Simulation summary

* YScAlN3 [Pmmm, No. 47]: DFT (PBE) mean separation ⟨d⟩ between aluminum and its 6 closest neighbors 2.210 Å
* Al5InWO12 [P1]: DFT (PBE) mean separation ⟨d⟩ between aluminum and its 6 closest neighbors 1.980 Å
* Sc2AlInO6 [Cm]: DFT (PBE) mean separation ⟨d⟩ between aluminum and its 6 closest neighbors 2.042 Å, mean separation ⟨d⟩ between indium and its 6 closest neighbors 2.186 Å
* YScAlInN4 [Pmm2, No. 25]: DFT (PBE) mean separation ⟨d⟩ between aluminum and its 6 closest neighbors 2.279 Å
* Al3Sc4N7 [C2/m, No. 12]: DFT (PBE) mean separation ⟨d⟩ between aluminum and its 6 closest neighbors 2.119 Å